Simulation summary

Q: What does transition-state theory on rev-vdW-DF2//r2SCAN+rVV10 (no better than guessing on published processes) give for the initial uptake of (diisopropylamino)silane after the inhibitor butanethiol (100 Pa; a full layer wherever it stays) on pristine Cu(111) compared to a-SiO$_{2}$ with a surface OH density of 4.1 per nm² (precursor supplied at 10 Pa) (remark: this method missed its lab check on sticking probabilities; first steps on ideal surfaces, not a film's selectivity; one patch of a glass that a learned potential made; the reference surface relaxed to a lower form; the slab has a lower form; this approach missed its lab check on selectivity; uptake on Cu(111) is rough)?
A: The log10(R_Cu(111)/R_SiO$_{2}$) for uptake at 150 °C is -42.2 and the log10(R_Cu(111)/R_SiO$_{2}$) for uptake at 250 °C is -34.3.

Task: estimate the HSE06 ΔSCF on r2SCAN+rVV10 geometries result for a surface Si atom (bonded to 3 Si; 0.7 Å below the surface's top heavy atom; one of 4 alike) of clean Si(100)-p(2×2) with buckled dimers (remark: less sure, as electrons probably drifted into a level that the hole pulls down).
Answer: Si 2p3/2 binding energy (referenced to the vacuum level, calibrated to one measured line) 104.65 eV and ΔBE(Si 2p3/2) vs. the substrate peak 0.36 eV

Task: estimate the rev-vdW-DF2 result for the reaction Ni(EtCp)2* → Ni(EtCp)* + (EtCp)* on Al/Ni-terminated NiAl(110) (remark: the saddle is mainly another motion than the bond's breaking).
Answer: length of the breaking Ni-C bond in the transition state 2.02 Å, magnitude of the imaginary vibrational wavenumber at the saddle point, slab kept rigid 32 cm-1, transition-state net Bader charge of the adsorbate -0.55 e and ΔZPE‡ (forward) -0.13 eV

Task: estimate the r2SCAN+rVV10 result for monoclinic HfO$_{2}$, space group P21/c, doped with calcium (3.12% of cation sites) and containing 1.56% compensating oxygen vacancies (coherent with the (001) plane of the polar phase at +2% biaxial strain, in its own most stable orientation, one SQS supercell (Hf$_{31}$CaO$_{63}$)) (remark: not checked against measurements).
Answer: computed energy band gap (counting any defect levels) 4.26 eV

Q: What does RPBE on rescaled rev-vdW-DF2 geometries give for substitutional F at the Si site 3.3 Å below the Ni/Si-terminated NiSi(010) surface (indices refer to a cell with b < a < c) (remark: the same calculation in rev-vdW-DF2 missed its lab check on pure metals; run without spin, though it may be magnetic)?
A: The energy to replace one silicon atom with fluorine, referred to gaseous HF less half a molecule of H$_{2}$ and to solid silicon is 2.94 eV and the solute segregation energy (zero at the corresponding site 5.0 Å deep, negative where this site is more stable) is -0.02 eV.

Q: What does HSE06 on r2SCAN geometries give for a Ga atom (neighbours O at 1.91, 1.92, 2.04 and 2.08 Å; nearest metal In at 2.99 Å; 2.21 Å from the defect) with the most spin in its sphere at an O vacancy (charge +1; the missing O was bonded to 1 In and 2 Ga; nearest metals Ga at 2.2 Å, In at 2.3 Å, Ga at 2.9 Å, In at 2.9 Å and Zn at 3.6 Å) in amorphous form of InGaZnO$_{4}$ (remark: a learned potential made the glass; this form is never the stable one in HSE06)?
A: The s-like net spin within the atom's PAW radius is 0.067 electrons, the p-orbital spin population in the atom's PAW sphere is 0.067 electrons and the local d spin magnetization in the PAW sphere is 0.013 electrons.

Task: estimate the PBE0-D3(BJ)//ωB97X-D3(BJ) result for the gas-phase dissociative ionization e⁻ + SO(OH) → SO⁺ + OH + 2 e⁻ (remark: not checked against measurements).
Answer: reaction threshold energy from thermochemistry at 0 K 13.39 eV

Task: estimate the PBEsol on r2SCAN geometries result for substitutional Hf on the Ta site in amorphous Ru$_{50}$Ta$_{50}$ (averaged over the different sites) (remark: the same calculation in r2SCAN missed its lab check; a learned potential made the glass; only 2 sites gave a value; sites were chosen for an easy hop of the host's atom).
Answer: ΔE$_{a}$ vs Ta self-diffusion, vacancy hop (barrier difference − binding) -0.45 eV

Q: What does transition-state theory on rev-vdW-DF2//r2SCAN+rVV10 (no better than guessing on published processes) give for the initial uptake of tricarbonyl(cycloheptatriene)molybdenum with no inhibitor on bare Mo(110) vs. amorphous Si$_{3}$N$_{4}$, NH$_{2}$ and NH densities 4.3 and 4.3 nm⁻² (precursor supplied at 10 Pa) (remark: this method missed its lab check on sticking probabilities; first steps on ideal surfaces, not a film's selectivity; one patch of a glass that a learned potential made; the slab has a lower form; this approach missed its lab check on selectivity; uptake on Mo(110) may be too high)?
A: The log10(R_Mo(110)/R_Si$_{3}$N$_{4}$) for uptake at 150 °C is 15.4, the log10(R_Mo(110)/R_Si$_{3}$N$_{4}$) for uptake at 250 °C is 13.5 and the log10(R_Mo(110)/R_Si$_{3}$N$_{4}$) for uptake at 350 °C is 12.2.

Task: estimate the rev-vdW-DF2 result for the reaction MoH2Cp2* → MoHCp2* + H* on Si-terminated tetragonal MoSi2(112) (remark: this method missed its lab check).
Answer: energy barrier for the surface reaction from the adsorbed initial state 0.37 eV and E$_{TS}$ relative to the gas-phase reactant -0.97 eV

Q: What does ωB97M-V//ωB97X-D3(BJ) give for gaseous Rh(NH2) (name: amidorhodium)?
A: The energy change on structural relaxation of the cation after vertical ionization is -0.01 eV.

Task: estimate the rev-vdW-DF2 result for V substituting for W in a free-standing 2H-WS$_{2}$ monolayer.
Answer: preferred charge state when the Fermi level lies at the middle of the band gap -1 e

Q: What does ωB97X-D3(BJ) give for the transition state of the gas-phase reaction MoOF4 + HOSiH2OSiH2OH → Mo(OSiH2OSiH2OH)(OH)F4 (singlet path; path: proton relay through the neighboring OH; second reactant: a molecular model of a pair of neighbouring silanols; surface modeled: silica)?
A: The H-O distance (shorter breaking bond) is 1.08 Å, the H-O Mayer bond order (shorter breaking bond) is 0.69, the H-O distance (longer breaking bond) is 1.82 Å, the H-O Mayer bond order (longer breaking bond) is 0.07, the length of the forming Mo–O bond is 1.98 Å and the Mayer bond order of the incipient Mo···O bond is 0.69.

Task: estimate the rev-vdW-DF2 result for the band of the torsion of SH bonded to Zn (mixed with the bend of SH bonded to three Zn; the higher in wavenumber of 2 such; one mode per cell) on zinc-blende ZnS(110), with one H2S for each top Zn, a third of them split into SH and H (1.2 nm² cell).
Answer: band position (harmonic approximation) 464 cm-1

Q: What does PBEsol on HSE06 geometries give for N on O's site in ZrSiO4 in I41/amd (charge 0, spin 1/2, about Cs symmetry, nucleus: Si with 3 O at 1.62 Å and 1 N at 1.71 Å, 1.71 Å from the atom with the most spin) (remark: the isotropic part lacks core polarization)?
A: The Si-29 contact hyperfine constant is 30.4 MHz and the ²⁹Si anisotropic HFCC A$_{aniso}$ (A∥ = A$_{iso}$ + 2A_aniso) is 0.97 MHz.

Q: What does PBEsol at r2SCAN's lattice give for the Si$_{\mathrm{C}}$–O$_{\mathrm{i}}$ center in 4H-SiC in No. 186 (4H polytype, charge -2, Cs symmetry, atom: the defect's O, with 3 Si as neighbours)?
A: The highest single-atom vibrational wavenumber with all other atoms frozen is 652 cm-1.

Task: estimate the r2SCAN-D4//ωB97X-D3(BJ) result for gaseous CoCl2(NMe3) (name: dichloro(trimethylamine)cobalt) (remark: not checked against measurements).
Answer: ionisation energy (vertical) 8.45 eV, E(neutral) − E(anion) with both at the neutral equilibrium geometry 1.32 eV, adiabatic electron affinity 1.43 eV and E(neutral) − E(anion) at the anion's equilibrium geometry 1.83 eV

Task: estimate the optB88-vdW//rev-vdW-DF2 result for HCN/CoAl(110) with mixed Al/Co termination (remark: the same calculation in rev-vdW-DF2 missed its lab check on binding energies).
Answer: Gibbs free energy change on adsorption (harmonic) at 200 °C and 10 Pa -0.91 eV, Gibbs free energy change on adsorption (harmonic) at 300 °C and 10 Pa -0.65 eV and Gibbs free energy change on adsorption (harmonic) at 400 °C and 10 Pa -0.39 eV

Task: estimate the r2SCAN ΔSCF on r2SCAN+rVV10 geometries result for an Al atom (bonded to 3 Cl, and to O of the surface) of intact adsorbed AlCl3 on SiO$_{2}$(101) (α-cristobalite, single SiOH: 4.9 nm⁻²) (adsorbate coverage of 0.61 per nm²) (remark: not checked against measurements).
Answer: Al 2p3/2 XPS peak shift in binding energy, referenced to Al with 3 bonded Cl neighbours in AlCl$_{3}$ vapour -1.58 eV, Al 2p3/2 initial-state shift vs. Al bound to 3 Cl in AlCl$_{3}$(g) -0.87 eV and screening term in ΔE$_{B}$(Al 2p3/2) relative to Al bound to 3 Cl in AlCl$_{3}$(g) -0.71 eV

Task: estimate the r2SCAN-D4//PBE0-D3(BJ) result for the gas-phase reaction SOCl2 → SOCl + Cl (remark: not checked against measurements).
Answer: bond dissociation energy at 298 K (as an enthalpy) 221.7 kJ/mol

Task: estimate the ωB97X-D3(BJ) result for gaseous SBr2⁺ (doublet, cation of: sulfur dibromide).
Answer: harmonic wave number ν̃ of vibration 1 of 3 in order of increasing energy 153 cm-1, harmonic wave number ν̃ of vibration 2 of 3 in order of increasing energy 476 cm-1 and harmonic wave number ν̃ of vibration 3 of 3 in order of increasing energy 514 cm-1

Task: estimate the r²SCAN result for a Zn atom (bonded to 4 O; 2.49 Å from the defect) at interstitial H (charge +1; as a hydroxyl; nearest metals Zn at 2.2 Å, Zn at 2.4 Å, Ga at 2.4 Å, Zn at 2.5 Å and Zn at 2.5 Å) in amorphous oxide with a metal composition of In:Ga:Zn = 1:3:2 (remark: such values missed their lab check; a learned potential made the glass).
Answer: electric quadrupole interaction constant C_Q(⁶⁷Zn) 26.0 MHz and EFG asymmetry parameter η 0.68

Q: What does r²SCAN give for Sb-substituted Ge (Fd-3m, dopant site fraction 3.12%, dopant density 1.4×10²¹ cm⁻³) (periodic dopant array, charge state q = 0, cell fixed to the undoped r2SCAN lattice, local symmetry -43m) (remark: not checked against measurements)?
A: The mean bond distance between the antimony atom and its first neighbours is 2.631 Å, the shift of Sb away from its nominal lattice site is 0.00 Å and the mean nearest-neighbour distance at the substitution site in the pristine host is 2.458 Å.

Q: What does HSE06-D3(BJ)//r2SCAN+rVV10 give for the reaction PCl3 → PCl2* + Cl* on a-Al$_{2}$O$_{3}$ with an OH site density of 7.2 sites/nm² (1.11 nm² supercell) (remark: r2SCAN+rVV10 missed its lab check on barriers; a lower path may exist; one patch of a glass that a learned potential made; the slab has a lower form)?
A: The transition-state energy relative to the separated reactants is 0.34 eV.